First-principles data

otherwise H-passivated Si(001)-(2 × 1) surface, reaction Si2Cl6(g) → Si2Cl5* + Cl* (dissociative adsorption) at the two atoms of one dimer (bare Si and bare Si), lateral cell size 2.36 nm² / transition-state theory on rev-vdW-DF2//r2SCAN+rVV10 (remark: r2SCAN+rVV10 missed its lab check on barriers) / base-10 logarithm of the forward reaction rate (s⁻¹ per vacant site) for the gaseous reactant at 1 Torr and 400 °C: 2.2 / base-10 logarithm of the forward reaction rate (s⁻¹ per vacant site) for the gaseous reactant at 1 Torr and 600 °C: 1.7 / base-10 logarithm of the forward reaction rate (s⁻¹ per vacant site) for the gaseous reactant at 1 Torr and 800 °C: 1.5 / base-10 logarithm of the forward reaction rate (s⁻¹ per vacant site) for the gaseous reactant at 1 Torr and 1000 °C: 1.3 / log10(k/s⁻¹) from the adsorbed state at 400 °C: 11.0 / log10(k/s⁻¹) from the adsorbed state at 600 °C: 11.2
α-cristobalite SiO2(101) with a surface F concentration of 4.9 × 10¹⁴ atoms/cm², etch step (*O)SiF3 + FNO(g) → *ONO + SiF4(g) (FNO breaking the last Si-O back bond; once the site has reacted with 2 HF), 1.63 nm² slab model / transition-state theory on RPBE//r2SCAN+rVV10 (remark: r2SCAN+rVV10 missed its lab check on barriers; a lower path may exist) / base-10 logarithm of the reaction rate in s⁻¹ per unoccupied site, starting from the gaseous reactant at 1 Torr and 25 °C: -18.9 / base-10 logarithm of the reaction rate in s⁻¹ per unoccupied site, starting from the gaseous reactant at 1 Torr and 250 °C: -10.7 / base-10 logarithm of the reaction rate in s⁻¹ per unoccupied site, starting from the gaseous reactant at 1 Torr and 600 °C: -6.1